Computed values

Within rev-vdW-DF2, the neutral Ta vacancy (V_Ta) in triclinic TaHfTiSe6 [P1] (36-site supercell) is found to have a density of states N(E) averaged over approximately EF ± 0.4 eV of 0.285 states/eV per atom. Within LDA+U, Ag substituting for Cu in LuCu6O8 [Fm-3m] (16.7% Ag) is found to have a density of states N(E) averaged over approximately EF ± 0.4 eV of 0.425 states/eV per atom.